Within GGA-PBE, Ga2MnLa (P4/mmm) is found to have a net magnetic moment μ of 0.8 μB per atom.